Simulation summary

compound, space group, functional, occupied Mo d-band center [eV]
Mo2P3, #187, DFT (r2SCAN), -3.61